* gaseous SiCl3N(CH3)2, 10 Pa in 100 Pa of N2: unimolecular rate theory on CCSD(T)//PBE0-D3(BJ) (remark: the same calculation in ωB97M-V missed its lab check on main-group rates) decadic logarithm of the maximum total rate coefficient for single-step unimolecular decomposition in s⁻¹ at 100 °C -31.5, decadic logarithm of the maximum total rate coefficient for single-step unimolecular decomposition in s⁻¹ at 200 °C -20.8, decadic logarithm of the maximum total rate coefficient for single-step unimolecular decomposition in s⁻¹ at 300 °C -13.7, decadic logarithm of the maximum total rate coefficient for single-step unimolecular decomposition in s⁻¹ at 400 °C -8.8, minimum possible temperature for the overall single-step unimolecular decomposition rate to reach 0.01 s⁻¹ 610 °C
* gaseous Hf(N(CH3)2)3Cp, 10 Pa in 100 Pa of N2: unimolecular rate theory on PBE0-D3(BJ) (remark: the same calculation in ωB97M-V missed its lab check on main-group rates) decadic logarithm of the maximum total rate coefficient for single-step unimolecular decomposition in s⁻¹ at 100 °C -11.3, decadic logarithm of the maximum total rate coefficient for single-step unimolecular decomposition in s⁻¹ at 200 °C -4.9, decadic logarithm of the maximum total rate coefficient for single-step unimolecular decomposition in s⁻¹ at 300 °C -0.8, decadic logarithm of the maximum total rate coefficient for single-step unimolecular decomposition in s⁻¹ at 400 °C 2.1, minimum possible temperature for the overall single-step unimolecular decomposition rate to reach 0.01 s⁻¹ 265 °C
* gaseous SiI3OCH(CH2N(CH3)2)(CH3), 10 Pa in 100 Pa of N2: unimolecular rate theory on CCSD(T)//PBE0-D3(BJ) (remark: the same calculation in ωB97M-V missed its lab check on main-group rates; faster routes may be missing) decadic logarithm of the maximum total rate coefficient for single-step unimolecular decomposition in s⁻¹ at 100 °C -18.1, decadic logarithm of the maximum total rate coefficient for single-step unimolecular decomposition in s⁻¹ at 200 °C -11.0, decadic logarithm of the maximum total rate coefficient for single-step unimolecular decomposition in s⁻¹ at 300 °C -6.2, decadic logarithm of the maximum total rate coefficient for single-step unimolecular decomposition in s⁻¹ at 400 °C -2.7, minimum possible temperature for the overall single-step unimolecular decomposition rate to reach 0.01 s⁻¹ 425 °C
* gaseous WBr3, 10 Pa in 100 Pa of N2: unimolecular rate theory on r²SCAN-D4//PBE0-D3(BJ) (remark: the same calculation in ωB97M-V missed its lab check on main-group rates; a ground state's spin is unsure) decadic logarithm of the maximum total rate coefficient for single-step unimolecular decomposition in s⁻¹ at 100 °C -37.3, decadic logarithm of the maximum total rate coefficient for single-step unimolecular decomposition in s⁻¹ at 200 °C -26.8, decadic logarithm of the maximum total rate coefficient for single-step unimolecular decomposition in s⁻¹ at 300 °C -20.0, decadic logarithm of the maximum total rate coefficient for single-step unimolecular decomposition in s⁻¹ at 400 °C -15.3
* gaseous (CH3)2NNH2, 10 Pa in 100 Pa of N2: unimolecular rate theory on r²SCAN-D4//PBE0-D3(BJ) (remark: the same calculation in ωB97M-V missed its lab check on main-group rates) decadic logarithm of the maximum total rate coefficient for single-step unimolecular decomposition in s⁻¹ at 100 °C -12.6, decadic logarithm of the maximum total rate coefficient for single-step unimolecular decomposition in s⁻¹ at 200 °C -6.3, decadic logarithm of the maximum total rate coefficient for single-step unimolecular decomposition in s⁻¹ at 300 °C -2.4, decadic logarithm of the maximum total rate coefficient for single-step unimolecular decomposition in s⁻¹ at 400 °C 0.1, minimum possible temperature for the overall single-step unimolecular decomposition rate to reach 0.01 s⁻¹ 315 °C
* gaseous RhI3, 10 Pa in 100 Pa of N2: unimolecular rate theory on ωB97M-V//PBE0-D3(BJ) (remark: this method missed its lab check on main-group rates; the fastest channel needs a change of spin, so may be far slower; unsure, as CCSD(T) disagrees; a ground state's spin is unsure) decadic logarithm of the maximum total rate coefficient for single-step unimolecular decomposition in s⁻¹ at 100 °C -7.4, decadic logarithm of the maximum total rate coefficient for single-step unimolecular decomposition in s⁻¹ at 200 °C -3.6, decadic logarithm of the maximum total rate coefficient for single-step unimolecular decomposition in s⁻¹ at 300 °C -1.2, decadic logarithm of the maximum total rate coefficient for single-step unimolecular decomposition in s⁻¹ at 400 °C 0.4, minimum possible temperature for the overall single-step unimolecular decomposition rate to reach 0.01 s⁻¹ 260 °C
* gaseous Al(CH3)2I, 10 Pa in 100 Pa of N2: unimolecular rate theory on PBE0-D3(BJ) (remark: the same calculation in ωB97M-V missed its lab check on main-group rates) decadic logarithm of the maximum total rate coefficient for single-step unimolecular decomposition in s⁻¹ at 100 °C -27.6, decadic logarithm of the maximum total rate coefficient for single-step unimolecular decomposition in s⁻¹ at 200 °C -17.9, decadic logarithm of the maximum total rate coefficient for single-step unimolecular decomposition in s⁻¹ at 300 °C -11.6, decadic logarithm of the maximum total rate coefficient for single-step unimolecular decomposition in s⁻¹ at 400 °C -7.2, minimum possible temperature for the overall single-step unimolecular decomposition rate to reach 0.01 s⁻¹ 580 °C
* gaseous SiCl3CH2CHCH2, 10 Pa in 100 Pa of N2: unimolecular rate theory on ωB97M(2)//PBE0-D3(BJ) (remark: the same calculation in ωB97M-V missed its lab check on main-group rates; faster routes may be missing) decadic logarithm of the maximum total rate coefficient for single-step unimolecular decomposition in s⁻¹ at 100 °C -27.6, decadic logarithm of the maximum total rate coefficient for single-step unimolecular decomposition in s⁻¹ at 200 °C -17.8, decadic logarithm of the maximum total rate coefficient for single-step unimolecular decomposition in s⁻¹ at 300 °C -11.3, decadic logarithm of the maximum total rate coefficient for single-step unimolecular decomposition in s⁻¹ at 400 °C -6.8, minimum possible temperature for the overall single-step unimolecular decomposition rate to reach 0.01 s⁻¹ 555 °C
* gaseous Mo(PF3)6, 10 Pa in 100 Pa of N2: unimolecular rate theory on ωB97M(2)//PBE0-D3(BJ) (remark: the same calculation in ωB97M-V missed its lab check on main-group rates) decadic logarithm of the maximum total rate coefficient for single-step unimolecular decomposition in s⁻¹ at 100 °C -5.8, decadic logarithm of the maximum total rate coefficient for single-step unimolecular decomposition in s⁻¹ at 200 °C -0.1, decadic logarithm of the maximum total rate coefficient for single-step unimolecular decomposition in s⁻¹ at 300 °C 3.6, decadic logarithm of the maximum total rate coefficient for single-step unimolecular decomposition in s⁻¹ at 400 °C 6.1, minimum possible temperature for the overall single-step unimolecular decomposition rate to reach 0.01 s⁻¹ 160 °C
* gaseous HfBr3, 10 Pa in 100 Pa of N2: unimolecular rate theory on ωB97M(2)//PBE0-D3(BJ) (remark: the same calculation in ωB97M-V missed its lab check on main-group rates) decadic logarithm of the maximum total rate coefficient for single-step unimolecular decomposition in s⁻¹ at 100 °C -45.7, decadic logarithm of the maximum total rate coefficient for single-step unimolecular decomposition in s⁻¹ at 200 °C -33.3, decadic logarithm of the maximum total rate coefficient for single-step unimolecular decomposition in s⁻¹ at 300 °C -25.3, decadic logarithm of the maximum total rate coefficient for single-step unimolecular decomposition in s⁻¹ at 400 °C -19.7
* gaseous cyclo[CH(SiH3)CHCHCHCH], 10 Pa in 100 Pa of N2: unimolecular rate theory on ωB97M(2)//PBE0-D3(BJ) (remark: the same calculation in ωB97M-V missed its lab check on main-group rates; faster routes may be missing) decadic logarithm of the maximum total rate coefficient for single-step unimolecular decomposition in s⁻¹ at 100 °C -23.5, decadic logarithm of the maximum total rate coefficient for single-step unimolecular decomposition in s⁻¹ at 200 °C -14.6, decadic logarithm of the maximum total rate coefficient for single-step unimolecular decomposition in s⁻¹ at 300 °C -8.8, decadic logarithm of the maximum total rate coefficient for single-step unimolecular decomposition in s⁻¹ at 400 °C -4.7, minimum possible temperature for the overall single-step unimolecular decomposition rate to reach 0.01 s⁻¹ 490 °C
* gaseous CF3CHO, 10 Pa in 100 Pa of N2: unimolecular rate theory on PBE0-D3(BJ) (remark: the same calculation in ωB97M-V missed its lab check on main-group rates; faster routes may be missing) decadic logarithm of the maximum total rate coefficient for single-step unimolecular decomposition in s⁻¹ at 100 °C -28.0, decadic logarithm of the maximum total rate coefficient for single-step unimolecular decomposition in s⁻¹ at 200 °C -18.6, decadic logarithm of the maximum total rate coefficient for single-step unimolecular decomposition in s⁻¹ at 300 °C -12.6, decadic logarithm of the maximum total rate coefficient for single-step unimolecular decomposition in s⁻¹ at 400 °C -8.5, minimum possible temperature for the overall single-step unimolecular decomposition rate to reach 0.01 s⁻¹ 675 °C